Computed values

| crystal | space group | system | method | remark | result |
|---|---|---|---|---|---|
| 4H-silicon carbide | #186 | (O_C + O_C) complex, 4H polytype, charge -1, spin 1/2, on the hexagonal site of C and the hexagonal site of C, about C1 symmetry, nucleus: Si with 3 C at 1.90 to 1.95 Å, 2.98 Å from the atom with the most spin | DD-PBE0 on HSE06 geometries | the isotropic part lacks core polarization | ²⁹Si isotropic hyperfine coupling constant -146 MHz; axial component b of the ²⁹Si hyperfine tensor (A∥ = a + 2b) -12.2 MHz |
| H-covered Ge(001)-2×1 | - | reaction H* + H* → H2(g) (recombinative desorption; both atoms leave one Ge atom) with both atoms from the first of two neighbouring top atoms that aren't dimerised (GeH-H and GeH-H), 2.56 nm² cell | RPBE//r2SCAN+rVV10 | r2SCAN+rVV10 missed its lab check on barriers | Ea 1.56 eV; Ea,rev (from adsorbed products) 0.76 eV |
| isolated neutral Si–V diatomic system | - | lowest electronic state found, relative to the separate atoms | scalar-relativistic LDA | not checked against measurements | interaction energy ΔE_int at 1 Å 62.70 eV; interaction energy ΔE_int at 1.1 Å 37.73 eV; interaction energy ΔE_int at 1.2 Å 22.81 eV; interaction energy ΔE_int at 1.3 Å 13.72 eV; interaction energy ΔE_int at 1.4 Å 7.918 eV; interaction energy ΔE_int at 1.5 Å 3.836 eV |
| indium gallium oxide (amorphous, 3 In per 1 Ga) | - | In atom (bonded to 6 O; 2.49 Å from the defect) at interstitial H (charge -1; as a hydroxyl; nearest metals In at 2.5 Å, In at 2.5 Å, In at 2.8 Å, In at 3.0 Å and In at 3.1 Å) | HSE06 on r2SCAN geometries | such values missed their lab check, which had only other elements; a learned potential made the glass; it may ionize in a larger cell; metals trap two of the electrons, and in HSE06 such forms are almost never as stable as charge +1; includes a lasting rearrangement of the glass | indium-115 quadrupolar coupling C_Q -211 MHz |
| gas-phase reaction V(NEt2)4 → V(NHEt)(NEt2)3 + C2H4 | - | - | ωB97M(2)//PBE0-D3(BJ) | not checked against measurements | reaction enthalpy ΔHr at T = 298 K 79.9 kJ/mol |
| substitutional In at the Al site 2.1 Å below the Al/Ni-terminated NiAl(110) surface | - | - | BEEF-vdW on rescaled rev-vdW-DF2 geometries | the same calculation in rev-vdW-DF2 missed its lab check on pure metals | formation energy of substitutional In at the Al site relative to InH3(g) − 3/2 H2(g) and Al(s) -0.33 eV; E_segr from a like site at 4.2 Å depth to this site (negative if exothermic) 0.06 eV |
| disilicon dinitride oxide | - | O recoil, sinoite structure, axes c < b < a, bonded to 2 Si, 200-atom cell at 0 K, kicked along [0.31 -1 -0.4], 80° from pointing at a bonded neighbour, on a line that passes 0.8 Å from the N atom 4.1 Å ahead, one trajectory after a recoil of 13.1 eV | HSE06 on r2SCAN geometries | not checked against measurements | E_stored (relaxed defect configuration) 7.32 eV |
| boron nitride | #216 | (C_N + V_N) complex, in its lowest form at each charge | DFT-HSE06 | not checked against measurements | Ω_rel for q = +1 with EF at the valence-band maximum 3.6 Å^3; charge-state +1 relaxation volume, Fermi level pinned to the conduction band edge 4.1 Å^3; minimum dE_f/dε over defect orientations for biaxial tensile strain in the (001) plane, q = +1, EF at the VBM -161 meV/%; max. slope of formation energy vs. (001) biaxial tensile strain across orientational variants of the defect, q = +1, EF = VBM -105 meV/%; dE_f/dε for uniaxial stress ∥ [110] (ε > 0 in tension, q = +1, EF = E_VBM, min. over orientations) -83 meV/%; strain coefficient of the formation energy (tension positive) for uniaxial loading along [110] with free lateral relaxation, most positive over orientations, charge +1, Fermi level at EV -38 meV/% |
| C dangling bond (backed by three Si, a C adatom over a second-layer C) with added H near the interface of SiO2 on the polar faces of 4H-SiC | - | 0.4 Å into the amorphous SiO2 from interface 1, the Si face, (0001), of 4H-SiC against SiO2 | DFT-HSE06 | one site in one model; one charge is only metastable; a lower structure may be missing; this method missed its lab check | +1/0 CTL referenced to the 4H-SiC VBM -0.14 eV |
| clean Cu(111) surface | - | band of the skeletal bend at NH bonded to C and two Cu (mixed with the bend of NH bonded to C and two Cu; one mode per cell) at the reacting site after the step aniline → NHPh* + H* (aniline dissociates at a bond to H), 0.9 nm² cell | r2SCAN+rVV10 | not checked against measurements; the product may have lower forms | absolute IR intensity A per cell (E-field perpendicular to the surface) 0.7 km/mol |
| gas-phase dissociative electron attachment e⁻ + Mo(MeCp)(NO) → Mo(MeCp)⁻ + NO | - | - | ωB97M-V//ωB97X-D3(BJ) | not checked against measurements; a ground state's spin is unsure | 0 K thermochemical limit for the reaction 2.28 eV |
| SiIN(C(CH3)(NCH3))(CH3) adsorbed on Ru/Si-terminated CsCl-type RuSi(110) | - | - | r2SCAN+rVV10//rev-vdW-DF2 | the same calculation in rev-vdW-DF2 missed its lab check | formation energy w.r.t. CH4(g), NH3(g), SiH4(g), HI(g) and H2(g) 1.76 eV |
| gaseous SiF2(NMe2)⁻ | - | singlet, anion of: (dimethylamido)difluorosilicon | ωB97X-D3(BJ) | - | central atom–ligand distance d(Si–F) 1.695 Å; d(Si–N) 1.794 Å; angle between two Si–F bonds 94 deg; smallest F–Si–N valence angle 97 deg; widest F–Si–N angle 100 deg |
| gas-phase reaction AsH → As + H | - | - | ωB97M-V//PBE0-D3(BJ) | - | bond dissociation energy at 298 K (as an enthalpy) 273.7 kJ/mol; ΔrG (298 K, 1 bar) 250 kJ/mol; ΔrG (500 K, 1 bar) 233 kJ/mol; ΔrG (700 K, 1 bar) 215 kJ/mol |
| polar orthorhombic ZrO2 containing Ge on 12.5% of the cation sites in a planar arrangement, adjacent cation planes normal to the a axis being filled in turn | - | stress-free, Zr28Ge4O64 cell, uniform polarization reversal through the tetragonal structure | r2SCAN+rVV10 | this method missed its lab check; real films switch at far lower fields | homogeneous-switching coercive field from the path's steepest slope, forward 24.4 MV/cm; Ec (intrinsic, max. path slope, backward) 17.3 MV/cm |
| gaseous B(SMe)3⁺ | - | doublet, cation of: tris(methanethiolato)borane | ωB97X-D3(BJ) | - | smallest boron–sulfur internuclear separation (central atom to ligand) 1.767 Å; largest B–S separation between centre and ligand 1.851 Å; smallest S–B–S bond angle 117 deg; largest S–B–S bond angle 126 deg |
| Ru self-diffusion along the (11-23)[1-100] symmetric tilt grain boundary in hcp Ru | - | - | DFT-r2SCAN | this method missed its lab check | ruthenium vacancy migration barrier in the [1-100] direction 0.99 eV; ruthenium vacancy migration barrier in the [11-2-2] direction 1.12 eV; activation energy for Ru self-interstitial migration along [1-100] 0.72 eV; activation energy for Ru self-interstitial migration along [11-2-2] 0.72 eV |
| elementary step Co(NO)* + * → Co* + NO* on CoSi(100) (Co/Si termination) | - | - | RPBE//rev-vdW-DF2 | an earlier saddle may be higher | energy barrier for the surface reaction from the adsorbed initial state 0.66 eV |
| tetragonal SnO2 (P42/mnm) with 4.17% of the Sn atoms replaced by W (1.1×10²¹ cm⁻³) | - | periodic array of neutral dopants, at the undoped r2SCAN lattice, no spin-orbit coupling | DFT-r2SCAN | not checked against measurements; dopant states pin the Fermi level, so the carrier count is an estimate | mean energy of the second-lowest majority-spin W d level in the conduction band (above the valence band edge) 3.09 eV; bottom of the second-lowest majority-spin W d level in the conduction band (above the valence band edge) 3.06 eV; top of the second-lowest majority-spin W d level in the conduction band (above the valence band edge) 3.12 eV; filling of the second-lowest majority-spin W d level in the conduction band 10 %; share on W of the second-lowest majority-spin W d level in the conduction band 69 % |
| clean Mo(110) surface | - | W atom (in C5O5W; bonded to 5 C, and to 2 Mo of the surface) of the adsorbed product of the step W(CO)6 → W(CO)5* + CO*, coverage 0.89 per nm² | r2SCAN on r2SCAN+rVV10 geometries | the product may have lower forms | ground-state Bader charge of W 1.31 e; Bader atomic charge q(W) in the core-hole final state, hole charge counted 0.90 e; ΔN_Bader of the adsorbate (core-hole state minus ground state, overestimates charge transfer) 1.06 |
| one Zn atom on free-standing monolayer 1T-HfS2 with two S vacancies, one in each face and as close as they can be | - | - | HSE06+rVV10 on r2SCAN+rVV10 geometries | not checked against measurements | barrier to cross the sheet from its landing position 1.02 eV |
| polar Pca2₁ phase of ZrO2 with 6.25 cat.% Y and 6.25 cat.% Ta | - | stress-free, one quasi-random Zr28Y2Ta2O64 cell, uniform polarization reversal with oxygen crossing the cation planes, through Pbcm | r2SCAN+rVV10 | - | cell volume per cation at the saddle point 33.20 Å^3; calculated electronic band gap (at the transition state) 4.2 eV |
| amorphous InGaZnO4 surface bearing 6.9 OH groups per nm² | - | reaction [C4H9S]* + Ru(tmm)(CO)3 → [C4H9S]Ru(tmm)(CO)2* + CO (Ru(tmm)(CO)3 = tricarbonyl(trimethylenemethane)ruthenium) at a full inhibitor layer of butanethiol (bound by BuSH + OH* → C4H9S* + H2O; 5.2 per nm²), less one molecule per cell,, 1.16 nm² cell | optB88-vdW//r2SCAN+rVV10 | not checked against measurements; one patch of a glass that a learned potential made; the separated products may be too high; the slab has a lower form | net reaction energy with reactants and products at infinite separation 1.01 eV |
| N dangling bond (back-bonded to two Si) near the nitrided SiO2/Si(110) interface | - | 0.2 Å into the Si from interface 2 | DFT-HSE06 | one site in one model; one charge is only metastable; the defect moves or rebonds away from this site; this method failed its lab check | Et − Ev (0/-1), Si 1.39 eV; CTL (0/-1) depth below the Si CBM -0.26 eV; (0/-1) charge transition level above the a-SiO2 VBM 5.03 eV; depth of the (0/-1) defect level below the conduction band edge of amorphous SiO2 2.44 eV |